Relaxed structures from a DFT study of the etch step (*O)SiF3 + HF(g) + NH3(g) → *OH + NH3(g) + SiF4(g) (HF breaking the last Si-O back bond, with NH3 as the proton's relay; once the site has reacted with 2 HF) on α-quartz SiO2(10-10) with 7.6 vicinal silanols per nm²

They can include metastable forms, forms that only their symmetry keeps from distorting, and reference structures, such as a clean host or a free molecule. Many lattices were held, and may come from another functional. Learned potentials proposed many of the starting structures, and made any amorphous part.

A slab (4 F, 25 H, 1 N, 69 O and 30 Si atoms), relaxed in r2SCAN+rVV10 with the first 50 atoms held:
129
Lattice="11.1211 0 0 0.9374 11.7659 0 0 0 25" pbc="T T F"
O 2.27 1.44 6
O 9.13 3.794 6
O 4.869 6.147 6
O 11.729 8.5 6
O 7.468 10.853 6
H 9.507 0.821 6.15
H 1.326 1.627 6.058
H 5.245 3.174 6.15
H 8.186 3.98 6.058
H 0.985 5.527 6.15
H 3.925 6.333 6.058
H 7.845 7.88 6.15
H 10.785 8.686 6.058
H 3.584 10.234 6.15
H 6.524 11.04 6.058
O 10.154 1.363 6.607
O 5.893 3.716 6.607
O 1.633 6.069 6.607
O 8.493 8.422 6.607
O 4.232 10.776 6.607
Si 2.844 0.477 7.166
Si 9.704 2.83 7.166
Si 5.443 5.183 7.166
Si 1.182 7.536 7.166
Si 8.042 9.889 7.166
O 4.239 1.069 7.729
O 11.099 3.422 7.729
O 6.838 5.776 7.729
O 2.577 8.129 7.729
O 9.437 10.482 7.729
O 1.736 0.404 8.335
O 8.596 2.757 8.335
O 4.335 5.111 8.335
O 11.195 7.464 8.335
O 6.935 9.817 8.335
O 6.589 1.14 8.897
O 2.328 3.493 8.897
O 9.188 5.846 8.897
O 4.928 8.199 8.897
O 11.788 10.553 8.897
Si 5.005 1.33 9.123
Si 0.744 3.684 9.123
Si 7.604 6.037 9.123
Si 3.343 8.39 9.123
Si 10.203 10.743 9.123
Si 8.002 1.723 9.425
Si 3.741 4.076 9.425
Si 10.601 6.429 9.425
Si 6.34 8.782 9.425
Si 2.079 11.135 9.425
O 9.012 0.485 9.65
O 4.738 2.831 9.654
O 0.485 5.188 9.652
O 7.348 7.545 9.65
O 3.084 9.899 9.653
O 4.476 0.272 10.216
O 11.314 2.614 10.203
O 7.042 4.987 10.216
O 2.809 7.357 10.24
O 9.628 9.687 10.198
O 1.004 0.151 10.841
O 7.77 2.495 10.818
O 3.594 4.889 10.814
O 10.403 7.213 10.813
O 6.085 9.538 10.824
Si 0.661 1.654 11.408
Si 7.52 3.989 11.395
Si 3.274 6.358 11.42
Si 10.063 8.686 11.384
Si 5.734 11 11.41
H 3.645 11.446 11.866
O 2.043 2.201 12.034
O 8.924 4.541 11.978
O 4.598 6.972 12.145
O 11.388 9.265 12.094
O 4.361 10.957 12.305
O 7.018 11.436 12.265
O 8.819 8.547 12.404
O 10.587 1.548 12.473
O 6.376 3.933 12.527
O 2.057 6.221 12.462
H 3.23 9.71 12.966
O 9.535 11.653 13.015
O 4.401 2.293 13.131
O 11.245 4.568 13.178
Si 7.059 0.134 13.446
Si 2.828 2.507 13.432
Si 9.666 4.825 13.385
O 6.955 6.939 13.358
O 2.583 9.143 13.43
Si 5.375 7.187 13.54
Si 1.027 9.552 13.495
Si 9.979 0.552 13.604
Si 1.528 5.233 13.63
Si 8.417 7.577 13.638
Si 5.811 2.912 13.66
O 6.841 1.675 13.824
O 9.488 6.387 13.796
O 2.588 4.045 13.871
O 11.971 11.114 13.857
O 5.24 8.724 14.095
O 2.25 1.588 14.621
O 9.073 3.888 14.563
H 2.502 0.662 14.694
O 4.815 6.186 14.699
O 11.536 8.602 14.683
H 10.579 8.661 14.849
O 7.626 10.978 14.767
H 9.446 2.251 14.936
H 1.143 7.016 14.914
O 9.698 1.302 14.989
O 1.446 6.086 15.012
H 3.887 6.242 14.971
O 8.585 8.449 15.005
H 8.192 9.352 14.992
O 5.696 3.604 15.1
H 5.475 4.55 15.142
H 8.521 4.359 15.253
F 4.293 10.835 15.298
Si 4.758 9.344 15.484
H 7.652 11.451 15.606
F 3.59 8.536 16.15
F 7.924 5.346 16.281
H 10.78 6.173 16.465
F 5.931 9.38 16.53
H 8.821 5.83 16.627
H 9.785 7.461 16.717
N 9.96 6.495 16.978
H 10.172 6.459 17.969

A slab (22 H, 69 O and 29 Si atoms), relaxed in r2SCAN+rVV10 with the first 50 atoms held:
120
Lattice="11.1211 0 0 0.9374 11.7659 0 0 0 25" pbc="T T F"
O 2.27 1.44 6
O 9.13 3.794 6
O 4.869 6.147 6
O 11.729 8.5 6
O 7.468 10.853 6
H 9.507 0.821 6.15
H 1.326 1.627 6.058
H 5.245 3.174 6.15
H 8.186 3.98 6.058
H 0.985 5.527 6.15
H 3.925 6.333 6.058
H 7.845 7.88 6.15
H 10.785 8.686 6.058
H 3.584 10.234 6.15
H 6.524 11.04 6.058
O 10.154 1.363 6.607
O 5.893 3.716 6.607
O 1.633 6.069 6.607
O 8.493 8.422 6.607
O 4.232 10.776 6.607
Si 2.844 0.477 7.166
Si 9.704 2.83 7.166
Si 5.443 5.183 7.166
Si 1.182 7.536 7.166
Si 8.042 9.889 7.166
O 4.239 1.069 7.729
O 11.099 3.422 7.729
O 6.838 5.776 7.729
O 2.577 8.129 7.729
O 9.437 10.482 7.729
O 1.736 0.404 8.335
O 8.596 2.757 8.335
O 4.335 5.111 8.335
O 11.195 7.464 8.335
O 6.935 9.817 8.335
O 6.589 1.14 8.897
O 2.328 3.493 8.897
O 9.188 5.846 8.897
O 4.928 8.199 8.897
O 11.788 10.553 8.897
Si 5.005 1.33 9.123
Si 0.744 3.684 9.123
Si 7.604 6.037 9.123
Si 3.343 8.39 9.123
Si 10.203 10.743 9.123
Si 8.002 1.723 9.425
Si 3.741 4.076 9.425
Si 10.601 6.429 9.425
Si 6.34 8.782 9.425
Si 2.079 11.135 9.425
O 9.009 0.484 9.653
O 4.743 2.833 9.657
O 0.484 5.189 9.652
O 7.344 7.542 9.653
O 3.083 9.896 9.652
O 4.433 0.262 10.189
O 0.21 2.633 10.23
O 7.06 4.994 10.226
O 2.799 7.346 10.233
O 9.607 9.688 10.195
O 0.957 0.142 10.825
O 7.819 2.517 10.817
O 3.585 4.881 10.816
O 10.393 7.216 10.815
O 6.114 9.559 10.819
Si 0.653 1.622 11.41
Si 7.508 3.99 11.404
Si 3.184 6.328 11.42
Si 10.008 8.679 11.386
Si 5.909 11.067 11.368
O 7.334 11.655 11.879
O 2.004 2.168 12.109
O 8.844 4.56 12.124
O 11.295 9.299 12.13
O 4.444 6.931 12.261
O 10.539 1.503 12.443
O 6.277 3.904 12.444
O 1.901 6.126 12.376
O 8.744 8.515 12.38
H 4.054 10.613 12.588
O 4.911 11.069 12.642
O 2.613 9.295 13.026
Si 7.056 0.163 13.33
O 4.368 2.315 13.339
O 9.572 11.627 13.344
O 6.805 7.048 13.45
Si 1.079 9.584 13.429
Si 2.77 2.468 13.51
O 11.131 4.653 13.477
Si 9.54 4.886 13.549
Si 10.064 0.567 13.681
Si 5.831 2.916 13.652
Si 1.499 5.25 13.682
Si 5.215 7.122 13.656
Si 8.293 7.668 13.686
H 3.295 9.062 13.688
O 6.886 1.702 13.756
O 2.512 4.02 13.898
O 9.299 6.435 13.935
O 0.922 11.119 13.896
H 6.302 10.831 14.212
O 4.804 8.597 14.283
O 7.249 10.939 14.409
O 2.3 1.463 14.684
O 8.969 3.902 14.718
O 11.76 8.599 14.671
O 4.758 6.021 14.776
H 8.021 9.487 14.922
O 10.107 1.428 15.042
H 1.388 1.487 15
H 9.691 2.315 15.026
H 8.024 3.927 14.96
H 3.81 6.01 15.013
O 1.746 6.164 15.002
H 1.336 7.056 14.988
O 8.414 8.591 15.007
H 10.869 8.705 15.035
O 6.025 3.7 15.058
H 5.559 4.562 15.116
H 4.971 8.686 15.227

A slab (4 F, 25 H, 1 N, 69 O and 30 Si atoms), relaxed in r2SCAN+rVV10 with the first 50 atoms held:
129
Lattice="11.1211 0 0 0.9374 11.7659 0 0 0 25" pbc="T T F"
O 2.27 1.44 6
O 9.13 3.794 6
O 4.869 6.147 6
O 11.729 8.5 6
O 7.468 10.853 6
H 9.507 0.821 6.15
H 1.326 1.627 6.058
H 5.245 3.174 6.15
H 8.186 3.98 6.058
H 0.985 5.527 6.15
H 3.925 6.333 6.058
H 7.845 7.88 6.15
H 10.785 8.686 6.058
H 3.584 10.234 6.15
H 6.524 11.04 6.058
O 10.154 1.363 6.607
O 5.893 3.716 6.607
O 1.633 6.069 6.607
O 8.493 8.422 6.607
O 4.232 10.776 6.607
Si 2.844 0.477 7.166
Si 9.704 2.83 7.166
Si 5.443 5.183 7.166
Si 1.182 7.536 7.166
Si 8.042 9.889 7.166
O 4.239 1.069 7.729
O 11.099 3.422 7.729
O 6.838 5.776 7.729
O 2.577 8.129 7.729
O 9.437 10.482 7.729
O 1.736 0.404 8.335
O 8.596 2.757 8.335
O 4.335 5.111 8.335
O 11.195 7.464 8.335
O 6.935 9.817 8.335
O 6.589 1.14 8.897
O 2.328 3.493 8.897
O 9.188 5.846 8.897
O 4.928 8.199 8.897
O 11.788 10.553 8.897
Si 5.005 1.33 9.123
Si 0.744 3.684 9.123
Si 7.604 6.037 9.123
Si 3.343 8.39 9.123
Si 10.203 10.743 9.123
Si 8.002 1.723 9.425
Si 3.741 4.076 9.425
Si 10.601 6.429 9.425
Si 6.34 8.782 9.425
Si 2.079 11.135 9.425
O 9.013 0.486 9.649
O 4.739 2.832 9.655
O 0.483 5.186 9.655
O 7.345 7.543 9.651
O 3.088 9.9 9.655
O 4.492 0.278 10.227
O 11.325 2.619 10.216
O 7.055 4.981 10.217
O 2.769 7.342 10.207
O 9.623 9.687 10.197
O 1.01 0.151 10.84
O 7.789 2.496 10.822
O 3.57 4.879 10.814
O 10.388 7.21 10.816
O 6.107 9.549 10.825
Si 0.683 1.651 11.412
Si 7.549 3.993 11.394
Si 3.277 6.367 11.389
Si 10.099 8.699 11.383
Si 5.755 11.006 11.421
H 3.663 11.451 11.858
O 2.081 2.183 12.026
O 8.945 4.548 11.991
O 4.627 7.002 12.014
O 11.46 9.282 12.011
O 4.381 10.977 12.312
O 7.025 11.449 12.298
O 10.635 1.556 12.507
O 6.406 3.926 12.528
O 2.115 6.244 12.494
O 8.904 8.591 12.466
H 3.258 9.715 12.886
O 9.561 11.681 12.993
O 6.957 6.92 13.146
O 4.425 2.303 13.172
O 11.263 4.669 13.195
Si 2.84 2.483 13.435
Si 9.675 4.838 13.404
Si 5.381 7.132 13.436
O 2.626 9.138 13.357
Si 7.095 0.143 13.457
Si 1.057 9.516 13.455
Si 10.019 0.524 13.607
Si 1.578 5.242 13.635
Si 8.365 7.581 13.602
Si 5.839 2.913 13.66
O 11.995 11.078 13.835
O 6.877 1.69 13.855
O 2.589 4.018 13.872
O 9.403 6.37 13.878
O 5.221 8.641 14.064
O 4.708 6.179 14.548
O 2.274 1.553 14.619
O 9.183 3.837 14.569
O 11.473 8.618 14.601
H 2.488 0.615 14.663
H 4.995 5.25 14.717
H 0.702 7.717 14.731
O 7.68 10.997 14.79
H 9.543 2.217 14.939
O 9.737 1.256 15.007
O 5.623 3.732 15.04
O 1.406 6.095 15.032
O 8.215 8.358 15.02
H 8.017 9.321 14.986
H 8.527 4.19 15.264
F 4.161 10.688 15.298
H 2.254 6.389 15.401
Si 4.595 9.178 15.427
H 6.405 4.073 15.561
H 7.859 11.445 15.624
F 3.377 8.359 15.997
F 7.64 4.762 16.242
H 8.997 7.419 16.278
H 10.227 6.301 16.374
H 8.595 5.787 16.615
F 5.681 9.161 16.57
N 9.332 6.572 16.781
H 9.45 6.76 17.771

A slab (3 F, 21 H, 69 O and 30 Si atoms), relaxed in r2SCAN+rVV10 with the first 50 atoms held:
123
Lattice="11.1211 0 0 0.9374 11.7659 0 0 0 25" pbc="T T F"
O 2.27 1.44 6
O 9.13 3.794 6
O 4.869 6.147 6
O 11.729 8.5 6
O 7.468 10.853 6
H 9.507 0.821 6.15
H 1.326 1.627 6.058
H 5.245 3.174 6.15
H 8.186 3.98 6.058
H 0.985 5.527 6.15
H 3.925 6.333 6.058
H 7.845 7.88 6.15
H 10.785 8.686 6.058
H 3.584 10.234 6.15
H 6.524 11.04 6.058
O 10.154 1.363 6.607
O 5.893 3.716 6.607
O 1.633 6.069 6.607
O 8.493 8.422 6.607
O 4.232 10.776 6.607
Si 2.844 0.477 7.166
Si 9.704 2.83 7.166
Si 5.443 5.183 7.166
Si 1.182 7.536 7.166
Si 8.042 9.889 7.166
O 4.239 1.069 7.729
O 11.099 3.422 7.729
O 6.838 5.776 7.729
O 2.577 8.129 7.729
O 9.437 10.482 7.729
O 1.736 0.404 8.335
O 8.596 2.757 8.335
O 4.335 5.111 8.335
O 11.195 7.464 8.335
O 6.935 9.817 8.335
O 6.589 1.14 8.897
O 2.328 3.493 8.897
O 9.188 5.846 8.897
O 4.928 8.199 8.897
O 11.788 10.553 8.897
Si 5.005 1.33 9.123
Si 0.744 3.684 9.123
Si 7.604 6.037 9.123
Si 3.343 8.39 9.123
Si 10.203 10.743 9.123
Si 8.002 1.723 9.425
Si 3.741 4.076 9.425
Si 10.601 6.429 9.425
Si 6.34 8.782 9.425
Si 2.079 11.135 9.425
O 9.014 0.487 9.649
O 7.343 7.542 9.649
O 4.741 2.833 9.654
O 0.48 5.185 9.659
O 3.088 9.901 9.653
O 4.493 0.282 10.232
O 11.318 2.619 10.211
O 7.088 4.989 10.238
O 2.774 7.343 10.211
O 9.619 9.686 10.191
O 1.008 0.153 10.839
O 7.785 2.495 10.822
O 3.571 4.878 10.813
O 10.37 7.209 10.816
O 6.096 9.545 10.823
Si 0.668 1.65 11.408
Si 7.522 3.978 11.412
Si 3.257 6.359 11.398
Si 10.079 8.701 11.39
Si 5.733 10.997 11.422
H 3.631 11.427 11.839
O 2.054 2.19 12.038
O 11.444 9.283 12.011
O 8.887 4.456 12.137
O 4.595 6.984 12.054
O 4.353 10.965 12.297
O 6.993 11.428 12.319
O 10.605 1.556 12.487
O 6.303 3.912 12.469
O 2.059 6.209 12.462
O 8.877 8.618 12.463
H 3.239 9.693 12.888
O 9.553 11.647 12.973
O 6.959 6.923 13.147
O 4.381 2.248 13.223
O 11.234 4.652 13.332
Si 7.092 0.126 13.445
O 2.603 9.116 13.352
Si 2.793 2.482 13.457
Si 9.65 4.901 13.478
Si 5.388 7.142 13.455
Si 1.039 9.511 13.459
Si 10.004 0.509 13.577
Si 5.813 2.869 13.6
Si 8.347 7.635 13.639
Si 1.574 5.259 13.671
O 6.913 1.706 13.758
O 12.001 11.09 13.819
O 2.595 4.029 13.87
O 9.422 6.442 13.853
O 5.205 8.652 14.066
O 2.189 1.576 14.639
O 4.748 6.186 14.592
O 11.431 8.663 14.612
H 2.394 0.636 14.706
O 9.044 3.982 14.718
H 5.044 5.267 14.744
H 11.726 7.759 14.816
O 7.665 11.062 14.813
H 9.431 2.198 14.887
O 9.684 1.261 14.968
O 5.691 3.676 15.022
O 1.459 6.137 15.04
O 8.145 8.378 15.04
H 7.929 9.328 15.025
F 4.1 10.704 15.253
H 2.298 6.473 15.387
Si 4.578 9.21 15.424
H 6.541 3.826 15.453
H 9.339 4.298 15.581
H 8.047 11.422 15.622
F 3.377 8.367 15.996
F 5.657 9.251 16.565

A slab (4 F, 25 H, 1 N, 69 O and 30 Si atoms), relaxed in r2SCAN+rVV10 with the first 50 atoms held:
129
Lattice="11.1211 0 0 0.9374 11.7659 0 0 0 25" pbc="T T F"
O 2.27 1.44 6
O 9.13 3.794 6
O 4.869 6.147 6
O 11.729 8.5 6
O 7.468 10.853 6
H 9.507 0.821 6.15
H 1.326 1.627 6.058
H 5.245 3.174 6.15
H 8.186 3.98 6.058
H 0.985 5.527 6.15
H 3.925 6.333 6.058
H 7.845 7.88 6.15
H 10.785 8.686 6.058
H 3.584 10.234 6.15
H 6.524 11.04 6.058
O 10.154 1.363 6.607
O 5.893 3.716 6.607
O 1.633 6.069 6.607
O 8.493 8.422 6.607
O 4.232 10.776 6.607
Si 2.844 0.477 7.166
Si 9.704 2.83 7.166
Si 5.443 5.183 7.166
Si 1.182 7.536 7.166
Si 8.042 9.889 7.166
O 4.239 1.069 7.729
O 11.099 3.422 7.729
O 6.838 5.776 7.729
O 2.577 8.129 7.729
O 9.437 10.482 7.729
O 1.736 0.404 8.335
O 8.596 2.757 8.335
O 4.335 5.111 8.335
O 11.195 7.464 8.335
O 6.935 9.817 8.335
O 6.589 1.14 8.897
O 2.328 3.493 8.897
O 9.188 5.846 8.897
O 4.928 8.199 8.897
O 11.788 10.553 8.897
Si 5.005 1.33 9.123
Si 0.744 3.684 9.123
Si 7.604 6.037 9.123
Si 3.343 8.39 9.123
Si 10.203 10.743 9.123
Si 8.002 1.723 9.425
Si 3.741 4.076 9.425
Si 10.601 6.429 9.425
Si 6.34 8.782 9.425
Si 2.079 11.135 9.425
O 0.484 5.188 9.649
O 9.012 0.485 9.651
O 4.738 2.831 9.657
O 7.349 7.544 9.653
O 3.085 9.9 9.652
O 4.484 0.275 10.221
O 0.209 2.615 10.211
O 7.019 4.977 10.2
O 2.804 7.354 10.241
O 9.631 9.687 10.197
O 1.011 0.154 10.84
O 7.764 2.485 10.82
O 3.57 4.883 10.817
O 10.404 7.212 10.815
O 6.108 9.548 10.826
Si 0.684 1.657 11.415
Si 7.523 3.987 11.372
Si 3.311 6.369 11.422
Si 10.11 8.699 11.373
Si 5.761 11.008 11.414
O 8.934 4.56 11.897
H 3.681 11.477 11.877
O 4.683 6.969 12.048
O 11.463 9.275 12.03
O 2.072 2.181 12.054
O 4.392 10.978 12.315
O 7.043 11.465 12.266
O 8.911 8.593 12.449
O 10.611 1.562 12.484
O 6.421 3.912 12.544
O 2.171 6.269 12.555
O 11.312 4.596 12.948
H 3.298 9.736 12.929
O 9.559 11.672 13.022
O 4.404 2.341 13.204
O 7.007 6.938 13.241
Si 9.748 4.803 13.266
O 2.647 9.162 13.381
Si 1.093 9.554 13.441
Si 7.085 0.127 13.464
Si 2.815 2.501 13.471
Si 5.415 7.139 13.482
Si 10.018 0.546 13.605
Si 1.527 5.237 13.62
Si 8.452 7.546 13.59
Si 5.835 2.915 13.684
O 9.507 6.341 13.755
O 0.89 11.108 13.82
O 6.84 1.661 13.891
O 2.531 4.02 13.934
O 5.267 8.673 14.051
O 9.282 3.82 14.457
O 2.265 1.537 14.637
O 4.774 6.222 14.624
O 11.582 8.603 14.621
H 2.548 0.619 14.69
H 5.014 5.283 14.788
H 10.637 8.712 14.806
O 7.686 10.925 14.761
H 9.602 2.241 14.923
H 1.05 6.978 14.908
O 9.763 1.274 15.008
O 1.134 6.004 14.998
O 8.576 8.34 15.021
H 8.192 9.246 15.039
O 5.658 3.736 15.066
H 8.606 4.165 15.14
F 4.431 10.803 15.278
Si 4.773 9.27 15.443
H 6.465 4.065 15.554
H 7.553 11.392 15.593
H 10.551 5.965 16.122
F 3.54 8.575 16.109
F 7.769 4.715 16.155
H 9.399 7.157 16.328
H 8.896 5.555 16.523
F 5.946 9.222 16.499
N 9.725 6.245 16.673
H 9.975 6.305 17.655

A slab (3 F, 21 H, 69 O and 30 Si atoms), relaxed in r2SCAN+rVV10 with the first 50 atoms held:
123
Lattice="11.1211 0 0 0.9374 11.7659 0 0 0 25" pbc="T T F"
O 2.27 1.44 6
O 9.13 3.794 6
O 4.869 6.147 6
O 11.729 8.5 6
O 7.468 10.853 6
H 9.507 0.821 6.15
H 1.326 1.627 6.058
H 5.245 3.174 6.15
H 8.186 3.98 6.058
H 0.985 5.527 6.15
H 3.925 6.333 6.058
H 7.845 7.88 6.15
H 10.785 8.686 6.058
H 3.584 10.234 6.15
H 6.524 11.04 6.058
O 10.154 1.363 6.607
O 5.893 3.716 6.607
O 1.633 6.069 6.607
O 8.493 8.422 6.607
O 4.232 10.776 6.607
Si 2.844 0.477 7.166
Si 9.704 2.83 7.166
Si 5.443 5.183 7.166
Si 1.182 7.536 7.166
Si 8.042 9.889 7.166
O 4.239 1.069 7.729
O 11.099 3.422 7.729
O 6.838 5.776 7.729
O 2.577 8.129 7.729
O 9.437 10.482 7.729
O 1.736 0.404 8.335
O 8.596 2.757 8.335
O 4.335 5.111 8.335
O 11.195 7.464 8.335
O 6.935 9.817 8.335
O 6.589 1.14 8.897
O 2.328 3.493 8.897
O 9.188 5.846 8.897
O 4.928 8.199 8.897
O 11.788 10.553 8.897
Si 5.005 1.33 9.123
Si 0.744 3.684 9.123
Si 7.604 6.037 9.123
Si 3.343 8.39 9.123
Si 10.203 10.743 9.123
Si 8.002 1.723 9.425
Si 3.741 4.076 9.425
Si 10.601 6.429 9.425
Si 6.34 8.782 9.425
Si 2.079 11.135 9.425
O 7.346 7.543 9.65
O 9.013 0.486 9.651
O 4.742 2.833 9.656
O 0.48 5.186 9.654
O 3.086 9.901 9.65
O 4.471 0.277 10.216
O 11.316 2.615 10.207
O 7.065 4.988 10.231
O 2.808 7.355 10.241
O 9.634 9.686 10.193
O 1.001 0.151 10.84
O 7.762 2.485 10.821
O 3.574 4.884 10.814
O 10.39 7.211 10.814
O 6.096 9.546 10.822
Si 0.658 1.65 11.41
Si 7.484 3.967 11.404
Si 3.295 6.364 11.428
Si 10.07 8.693 11.384
Si 5.725 11.001 11.408
H 3.635 11.447 11.851
O 2.039 2.182 12.053
O 8.846 4.451 12.113
O 4.655 6.959 12.084
O 11.395 9.263 12.096
O 4.35 10.959 12.293
O 6.997 11.468 12.27
O 8.817 8.598 12.395
O 10.581 1.539 12.474
O 6.277 3.887 12.472
O 2.121 6.252 12.52
H 3.218 9.725 12.947
O 9.523 11.651 13.008
O 11.275 4.596 13.067
O 4.347 2.247 13.259
O 6.983 6.926 13.294
Si 7.054 0.129 13.449
Si 9.726 4.882 13.379
O 2.584 9.158 13.427
Si 2.757 2.489 13.482
Si 5.391 7.154 13.514
Si 1.023 9.532 13.513
Si 9.974 0.534 13.595
Si 5.777 2.872 13.627
Si 8.415 7.607 13.61
Si 1.535 5.257 13.655
O 9.522 6.439 13.735
O 6.86 1.692 13.821
O 2.556 4.03 13.898
O 11.95 11.1 13.874
O 5.235 8.69 14.065
O 2.141 1.564 14.645
H 2.415 0.646 14.741
O 9.198 4.015 14.687
O 4.754 6.247 14.672
O 11.543 8.585 14.694
H 4.955 5.302 14.802
O 7.607 10.993 14.769
H 9.46 2.256 14.887
H 10.607 8.649 14.944
O 9.671 1.308 14.971
O 5.657 3.697 15.035
H 1.033 6.945 15.03
O 8.531 8.423 15.004
H 8.122 9.312 15.025
O 1.247 5.991 15.05
F 4.356 10.838 15.237
Si 4.731 9.317 15.446
H 6.498 3.891 15.464
H 9.593 4.329 15.511
H 7.628 11.443 15.619
F 3.518 8.607 16.125
F 5.906 9.32 16.496

A slab (4 F, 25 H, 1 N, 69 O and 30 Si atoms), relaxed in r2SCAN+rVV10 with the first 50 atoms held:
129
Lattice="11.1211 0 0 0.9374 11.7659 0 0 0 25" pbc="T T F"
O 2.27 1.44 6
O 9.13 3.794 6
O 4.869 6.147 6
O 11.729 8.5 6
O 7.468 10.853 6
H 9.507 0.821 6.15
H 1.326 1.627 6.058
H 5.245 3.174 6.15
H 8.186 3.98 6.058
H 0.985 5.527 6.15
H 3.925 6.333 6.058
H 7.845 7.88 6.15
H 10.785 8.686 6.058
H 3.584 10.234 6.15
H 6.524 11.04 6.058
O 10.154 1.363 6.607
O 5.893 3.716 6.607
O 1.633 6.069 6.607
O 8.493 8.422 6.607
O 4.232 10.776 6.607
Si 2.844 0.477 7.166
Si 9.704 2.83 7.166
Si 5.443 5.183 7.166
Si 1.182 7.536 7.166
Si 8.042 9.889 7.166
O 4.239 1.069 7.729
O 11.099 3.422 7.729
O 6.838 5.776 7.729
O 2.577 8.129 7.729
O 9.437 10.482 7.729
O 1.736 0.404 8.335
O 8.596 2.757 8.335
O 4.335 5.111 8.335
O 11.195 7.464 8.335
O 6.935 9.817 8.335
O 6.589 1.14 8.897
O 2.328 3.493 8.897
O 9.188 5.846 8.897
O 4.928 8.199 8.897
O 11.788 10.553 8.897
Si 5.005 1.33 9.123
Si 0.744 3.684 9.123
Si 7.604 6.037 9.123
Si 3.343 8.39 9.123
Si 10.203 10.743 9.123
Si 8.002 1.723 9.425
Si 3.741 4.076 9.425
Si 10.601 6.429 9.425
Si 6.34 8.782 9.425
Si 2.079 11.135 9.425
O 9.012 0.486 9.649
O 7.346 7.545 9.648
O 4.739 2.832 9.657
O 0.484 5.187 9.655
O 3.088 9.9 9.653
O 4.48 0.269 10.207
O 11.313 2.62 10.213
O 7.084 4.994 10.245
O 2.775 7.346 10.212
O 9.642 9.69 10.209
O 0.977 0.14 10.836
O 7.774 2.494 10.819
O 3.569 4.887 10.812
O 10.386 7.209 10.817
O 6.098 9.54 10.828
Si 0.662 1.641 11.404
Si 7.49 3.969 11.428
Si 3.283 6.372 11.392
Si 10.097 8.695 11.396
Si 5.771 11.011 11.401
H 3.733 11.579 11.905
O 2.077 2.145 11.998
O 4.635 7.009 12.025
O 11.447 9.25 12.071
O 8.844 4.448 12.162
O 7.068 11.462 12.228
O 4.405 11.003 12.305
O 10.629 1.541 12.512
O 6.266 3.892 12.472
O 2.14 6.281 12.517
O 8.875 8.597 12.451
H 3.291 9.798 12.812
O 9.564 11.665 13.009
O 11.266 4.653 13.094
O 4.39 2.186 13.182
O 6.973 6.889 13.179
O 2.685 9.205 13.3
Si 7.091 0.154 13.427
Si 2.816 2.463 13.415
Si 5.414 7.199 13.418
Si 9.7 4.845 13.463
Si 1.111 9.525 13.468
Si 10.014 0.525 13.624
Si 1.564 5.231 13.6
Si 8.385 7.577 13.604
Si 5.782 2.885 13.653
O 6.872 1.699 13.819
O 2.61 4.02 13.783
O 9.467 6.411 13.835
O 11.979 11.069 13.883
O 5.308 8.729 14.001
O 2.166 1.598 14.607
O 4.83 6.205 14.58
H 2.4 0.671 14.72
H 0.952 7.669 14.711
O 11.678 8.575 14.662
O 7.621 11.003 14.742
O 9.301 3.947 14.756
H 3.931 6.35 14.909
H 7.975 9.333 14.943
O 9.713 1.27 15.01
H 9.515 2.232 14.965
H 5.366 4.566 15.026
O 1.458 6.068 14.987
O 8.217 8.381 15.006
O 5.656 3.638 15.064
F 4.254 10.825 15.201
Si 4.73 9.335 15.36
H 9.747 4.337 15.559
H 7.668 11.474 15.581
H 0.795 5.686 15.661
F 3.556 8.485 15.971
H 9.262 7.912 16.375
H 10.864 8.225 16.354
F 10.738 5.274 16.461
F 5.844 9.378 16.473
H 10.365 6.614 16.738
N 10.148 7.684 16.858
H 10.113 7.947 17.836
